Crystal  System  Functional  Remark  Cu 2p3/2 binding energy (referenced to the Fermi level, calibrated to one measured line) [eV]  Cu 2p3/2 chemical shift referenced to the substrate's own Cu 2p3/2 line [eV]
clean Cu(111) surface  surface Cu atom (bonded to 9 Cu, and to S of the adsorbate; 0.1 Å above the adsorbate-free surface's top heavy atom) beside intact adsorbed HexSH, coverage 0.67 per nm²  RPBE ΔSCF on r²SCAN+rVV10 geometries  its lab check passed, but had no case like this  932.83  0.02